DFT results

We ran PET-OMat-S (machine-learned potential) on Sn incorporated on the Bi sublattice (Sn_{Bi}) in Laves phase CsBi2 [Fd-3m, #227] (1-in-16 replacement) and found that its substitutional energy is 0.14 eV.
When Ge incorporated on the Ga sublattice (Ge_{Ga}) (site 1 of 3) in GaAlN2 [Cm, #8] (1-in-9 replacement) is calculated with r2SCAN+SOC (remark: doubtful: it includes the strain energy of another functional's geometry), the substitutional energy is 3.18 eV.